## CsTlZn2Cl6 (space group C2/c, no. 15)
r2SCAN+rVV10 results
field gradient Vzz (Cs): 4.28 ×10²¹ V/m²
field gradient's asymmetry (Cs): 0.37
quadrupole coupling size (Cs): 0.355 MHz
highest NQR line (Cs): 0.075 MHz
field gradient Vzz (Tl): 6.58 ×10²¹ V/m²
field gradient's asymmetry (Tl): 0.43

## CrRh3S4 (space group P-43m, no. 215)
r2SCAN meta-GGA results
field gradient Vzz (Cr): 0.00 ×10²¹ V/m²
field gradient Vzz (Rh): -2.97 ×10²¹ V/m²
field gradient's asymmetry (Rh): 0.00
field gradient Vzz (S): -8.71 ×10²¹ V/m²
field gradient's asymmetry (S): 0.00
quadrupole coupling size (S): 14.6 MHz

## Cs2UI4Cl2 (space group C2/m)
r2SCAN+U results
field gradient Vzz (Cs): 1.33 ×10²¹ V/m²
field gradient's asymmetry (Cs): 0.75
quadrupole coupling size (Cs): 0.110 MHz
highest NQR line (Cs): 0.022 MHz
field gradient Vzz (I): 14.7 ×10²¹ V/m²
field gradient's asymmetry (I): 0.37

## Ba3Ga2Ge2 (space group C2/m)
r2SCAN meta-GGA results
field gradient Vzz (Ga): -2.73 ×10²¹ V/m²
field gradient's asymmetry (Ga): 0.19
quadrupole coupling size (Ga): 11.3 MHz
highest NQR line (Ga): 5.68 MHz
field gradient Vzz (Ge): 10.7 ×10²¹ V/m²
field gradient's asymmetry (Ge): 0.90

## Ca5Ge2Bi (space group I4/mcm, no. 140)
r2SCAN meta-GGA results
field gradient Vzz (Ge): 14.4 ×10²¹ V/m²
field gradient's asymmetry (Ge): 0.13
quadrupole coupling size (Ge): 68.4 MHz
highest NQR line (Ge): 11.4 MHz
field gradient Vzz (Bi): 8.32 ×10²¹ V/m²
field gradient's asymmetry (Bi): 0.00

## RbYVCl6 (space group P-31c, no. 163)
r2SCAN+U+rVV10 results
field gradient Vzz (V): -0.15 ×10²¹ V/m²
field gradient's asymmetry (V): 0.00
quadrupole coupling size (V): 0.188 MHz
highest NQR line (V): 0.040 MHz
field gradient Vzz (Cl): -5.12 ×10²¹ V/m²
field gradient's asymmetry (Cl): 0.64

## SnSbTe3 (space group P2_1/m, no. 11)
r2SCAN+rVV10 results
field gradient Vzz (Sn): -0.35 ×10²¹ V/m²
field gradient's asymmetry (Sn): 0.82
field gradient Vzz (Sb): -1.64 ×10²¹ V/m²
field gradient's asymmetry (Sb): 0.03
quadrupole coupling size (Sb): 21.5 MHz
highest NQR line (Sb): 6.45 MHz

## Hf2Ni2Sb (space group P4/mbm, no. 127)
r2SCAN meta-GGA results
field gradient Vzz (Hf): -25.3 ×10²¹ V/m²
field gradient's asymmetry (Hf): 0.71
quadrupole coupling size (Hf): 2059 MHz
highest NQR line (Hf): 417 MHz
field gradient Vzz (Ni): 2.78 ×10²¹ V/m²
field gradient's asymmetry (Ni): 0.80